Task: estimate the DFT-HSE06 result for a complex of a fluorine atom occupying a sulfur lattice site and an oxygen atom occupying a sulfur lattice site (FS–OS) in 2H-MoS2 (2H, expt. lattice constants, q = 0, Cs defect symmetry).
Answer: mean distance from O to 3 Mo neighbours (for the defect's O) 2.028 Å and mean distance from F to 2 Mo neighbours (for the defect's F) 2.137 Å